First-principles data

We ran PW91 on Cd2AsCl [P3m1, No. 156] and found that its lowest optical phonon at the zone centre (negative if imaginary) is 30.35 cm⁻¹.
When a two-dimensional (2D) nanosheet of ZrMoS4 (+1% biaxial strain in its plane) is calculated with GFN1-xTB (tight binding), the energy relative to the unstrained cell is 2.177 meV/atom and the mean in-plane stress, positive in tension is 0.965 N/m.